DFT results

triclinic C18H15CrNO3 (P-1, #2), C vacancy (V_C), lattice site 2i, frac. coords [0.01, 0.17, 0.91]; r2SCAN+rVV10 with HSE06 band edges; unpaired electron count at charge 0 0.00; unpaired electron count at charge -1 1; unpaired electron count at charge -2 0.00
Bi2In2Te5 (P-3m1), (10-11) surface, ending in Te over Te, Bi, In and Te; r2SCAN+rVV10; workfunction 5.01 eV
monoclinic GdO2 (C2/m, #12), neutral Gd vacancy (V_Gd), gadolinium-rich environment; r2SCAN; energy of formation 13.38 eV
monoclinic BaAs2O6 (C2/c, #15), small hole polaron; r2SCAN; energy gain upon self-trapping 0.88 eV; energy level above the valence band maximum 2.42 eV; lattice deformation energy 1.54 eV
B2 RuTi (Pm-3m, #221), (111) slab, outermost layer a half layer of Ru, subsurface Ti; r2SCAN; out-of-plane displacement of outer ruthenium atoms (positive away from the slab centre) -0.34 angstrom
Cd0.75Fe0.25Se (P63mc), random alloy; r2SCAN+rVV10; ΔE_f -0.59 eV/atom
β-tantalum oxynitride, (001) slab, outermost layer N, subsurface O, from the bulk band edges; HSE06; ionization potential 7.88 eV
rhombohedral Sr6CaZrB6O18 (R-3, #148), Ho dopant on a Ca site (Ho_Ca); r2SCAN with HSE06 band edges (remark: further charges may be stable); number of unpaired electrons outside 4f shells in charge state +1 0.00; number of unpaired electrons outside 4f shells in charge state 0 1
wurtzite ZnO (P63mc), Ag on Zn's site next to N on O's site; r2SCAN; ε(+3/+2) − E_v -0.45 eV; ε(+2/0) − E_v -0.18 eV; ε(0/-1) − E_v 0.66 eV
Ca2ZrTiSi2O10 (P-1), Nb on Ti's site; r2SCAN with HSE06 band edges; emission linewidth at 300 K for hole capture by the 0 charge state 0.72 eV
hexagonal BaGaBO3F2 (P63/m, #176), H interstitial (H_i), optimal growth conditions for forming the defect; r2SCAN with HSE06 band edges; defect formation energy with E_F halfway between the VBM and CBM 1.37 eV
sulvanite Cu3NbTe4 (P-43m), (110) surface, ending in half a plane of Cu2Te2 over CuNbTe2; r2SCAN+rVV10; direction-averaged surface stress (tensile positive) 0.1 N/m
In12Ga4Ir2O15 (Pnn2), O vacancy, site 4c at 0.2 0.56 0.23; r2SCAN with HSE06 band edges (remark: By its imaginary polar vibration the perfect crystal would distort at 0 K, and these numbers are for the undistorted form); ε(+2/0) − E_v 1.45 eV; E_c − ε(+2/0) 0.94 eV
trigonal Nb10Si6C (P-31m, #162), (10-10) slab, outermost layer 2 Si, subsurface 2 Nb; r2SCAN; surface energy σ 2.34 J/m²
tetragonal TaTi2O6 (P42nm, #102), (110) slab, outermost layer 3 O, subsurface Ti4Ta2O6, from the bulk band edges; r2SCAN+U; ionization potential 5.15 eV
CdC4N2H4Cl2 (C2/m), Se on Cl's site; r2SCAN+rVV10 with HSE06 band edges; unpaired electron count at charge +1 0.00; unpaired electron count at charge 0 1; unpaired electron count at charge -1 0.00
monoclinic TiMn2Te6 (C2/m, #12); r2SCAN+rVV10; M_tot (monolayer) 6.3 μB per formula unit; layer thickness between outermost atomic planes 3.38 angstrom; layer strain upon isolation from the bulk -0.9 %; interlayer spacing in the crystal 6.55 angstrom; shortest interatomic distance between layers 3.87 angstrom
zinc-blende aluminum arsenide, diffusion of interstitial S, q = -2; HSE06 (remark: r2SCAN's value in the smaller cell, where this and the later corrections are taken, differs from the larger cell's by 0.24 eV); ΔE_m for three-dimensional migration 1.43 eV
cubic Mn8La21C12Sb7 (Fm-3m, #225), (100) slab, outermost layer La5Sb5, subsurface 2 C and, on the other side, outermost layer 2 C, subsurface 4 La; r2SCAN; mean surface excess energy per unit area 0.87 J/m²; directionally averaged mean tensile surface stress f 0.8 N/m
xenotime terbium orthophosphate, O vacancy (V_O), optimal growth conditions for forming the defect; r2SCAN with HSE06 band edges (remark: further charges may be stable); ΔE_f(q = +2) with the Fermi energy at the VBM -4.32 eV; ΔE_f(q = +1) with the Fermi energy at the VBM -1.34 eV; ΔE_f(q = 0) with the Fermi energy at the VBM 1.27 eV; ΔE_f(q = -1) with the Fermi energy at the VBM 8.19 eV
MgAl2Si2 (P-3m1), (10-10) surface, ending in AlSi over AlSi; r2SCAN; workfunction 5.08 eV
triclinic Rh2Ca13 (P-1, #2), (10-3) slab, outermost layer Rh2Ca13, subsurface Rh2Ca13; r2SCAN; workfunction 2.87 eV
hexagonal YScO3 (yttrium scandate) (P63cm, #185), (10-10) slab, outermost layer O, subsurface YScO, O and YScO3, from the bulk band edges; HSE06; ionization potential 5.91 eV
Y0.125La0.875VO3 (P21/c, #14), substitutionally disordered alloy; r2SCAN+U; mixing energy per atom (ΔE_mix) 7.6 meV atom⁻¹; regular solution parameter Ω 0.349 eV per shared site; net magnetic spin moment μ_spin 0.00 μB/atom; density ρ 6.37 g/cm3; V/V_Vegard − 1 0.3 %